formula, symmetry, system, theory, softest optical mode frequency at q = 0 (negative if unstable) [1/cm]
trigonal Rb2LiAlF6, P-3m1, "(11-20) biaxial strain, ε = -2%", PET-MAD-S 1.6 (machine-learned potential), 63.24